When hexafluoroacetylacetone (enol) adsorbed on amorphous HfO2 with 6.7 F per nm² (associative (non-dissociative) adsorption at 0.84 nm⁻²) is calculated with HSE06-D3//r²SCAN+rVV10 (remark: not checked against measurements; one small patch, and a learned potential made the glass; the surface is metastable, as it has a lower form; a bond of the surface opens), the adsorption energy (negative if bound) is -1.38 eV.
When a RuAl(110)/FE-Hf₀.₅Zr₀.₅O₂(001) (Pca2_1)/RuAl(110) junction at zero bias (short circuit) (8 cation planes thick, ordered alloy, CsCl-type RuAl strained to fit the film, abrupt single-domain model, polarization counted from cubic fluorite, with 1/2 N added for each outermost cation at its top interface, at the top electrode) is calculated with r²SCAN+rVV10 (remark: this method missed its lab check; includes any change in the interface's bonding), the switching-induced shift of the electron injection barrier (P away from minus toward the electrode) is 0.37 eV and the screening length λ_eff is 0.031 Å.